an isolated pair of neutral Na and Ir atoms, lowest electronic state found / scalar-relativistic r2SCAN / HOMO level at 1.2 Å separation -4.27 eV / HOMO level at 1.3 Å separation -4.17 eV / HOMO level at 1.4 Å separation -3.96 eV / HOMO level at 1.5 Å separation -3.82 eV / HOMO level at 1.6 Å separation -4.39 eV / HOMO level at 1.8 Å separation -4.55 eV
isolated system of one neutral scandium atom and one neutral molybdenum atom, lowest-energy electronic state found / scalar-relativistic r2SCAN / HOMO level at 2 Å separation -3.98 eV
isolated system of one neutral neon atom and one neutral gallium atom, lowest-energy electronic state found / scalar-relativistic r2SCAN / HOMO level at 0.15 Å separation -2.09 eV / HOMO level at 0.2 Å separation -2.48 eV / HOMO level at 0.25 Å separation -2.76 eV / HOMO level at 0.3 Å separation -2.01 eV / HOMO level at 0.35 Å separation -2.21 eV / HOMO level at 0.4 Å separation -2.69 eV
isolated system of one neutral bromine atom and one neutral gold atom, lowest-energy electronic state found / scalar-relativistic r2SCAN / HOMO level at 0.35 Å separation -4.39 eV / HOMO level at 0.4 Å separation -4.31 eV / HOMO level at 0.45 Å separation -3.74 eV / HOMO level at 0.5 Å separation -3.54 eV / HOMO level at 0.6 Å separation -3.06 eV / HOMO level at 0.7 Å separation -3.17 eV
an isolated pair of neutral Sc and As atoms, lowest electronic state found / scalar-relativistic r2SCAN / HOMO level at 0.25 Å separation -5.72 eV / HOMO level at 0.3 Å separation -4.92 eV / HOMO level at 0.35 Å separation -4.70 eV / HOMO level at 0.4 Å separation -5.01 eV / HOMO level at 0.45 Å separation -4.81 eV / HOMO level at 0.5 Å separation -3.96 eV
isolated system of one neutral iodine atom and one neutral xenon atom, lowest-energy electronic state found / scalar-relativistic r2SCAN / HOMO level at 0.8 Å separation -3.78 eV / HOMO level at 0.9 Å separation -3.60 eV / HOMO level at 1 Å separation -2.79 eV / HOMO level at 1.1 Å separation -2.03 eV / HOMO level at 1.2 Å separation -1.96 eV / HOMO level at 1.3 Å separation -1.76 eV
isolated system of one neutral cadmium atom and one neutral barium atom, lowest-energy electronic state found / scalar-relativistic r2SCAN / HOMO level at 1.4 Å separation -3.27 eV / HOMO level at 1.5 Å separation -3.21 eV / HOMO level at 1.6 Å separation -3.14 eV / HOMO level at 1.8 Å separation -2.96 eV / HOMO level at 2 Å separation -2.77 eV / HOMO level at 2.2 Å separation -2.59 eV
isolated system of one neutral iron atom and one neutral rhodium atom, lowest-energy electronic state found / scalar-relativistic r2SCAN / HOMO level at 1.2 Å separation -3.75 eV / HOMO level at 1.3 Å separation -3.80 eV / HOMO level at 1.4 Å separation -3.70 eV / HOMO level at 1.5 Å separation -3.85 eV / HOMO level at 1.6 Å separation -3.77 eV / HOMO level at 1.8 Å separation -4.44 eV